First-principles data

Within HISS, V_O close to the interface of SiO2 with unstrained Si0.25Ge0.75(001) (d = 0.0 Å from interface 1 into a-SiO2, local coordination 2 × Si) (remark: one site in one model; shallow levels aren't counted) is found to have a charge state with the lowest formation energy at every Fermi level in the Si0.25Ge0.75 gap of 0.00 e.